Computed values

Calculations on InLaF4 (space group C2/c, #15) with PBEsol yield a Debye temperature derived from elastic moduli of 176.4 K.
Calculations on Na2LiTaS4 (space group P-42m) (+2% uniaxial strain along [100], other dimensions held) with PBEsol yield a wavenumber of the lowest-lying optical phonon at the Brillouin zone centre (negative if imaginary) of 45.32 1/cm.
Calculations on BiRuSe (space group P2_1/c, #14) with r2SCAN yield a density of 10.14 g/cm3, a mean distance to the closest neighbouring atom of 2.536 angstrom, a cell parameter a of 6.553 angstrom, a unit cell dimension b of 6.447 angstrom, a lattice parameter c of 6.569 angstrom and a β (conventional cell) of 113.3 degrees.
With PBEsol+SOC, we obtain for VSn2S3Se3 (space group P3m1, #156) (pressurized to 1 GPa) a magnetic moment per atom of 0.1 μB per atom.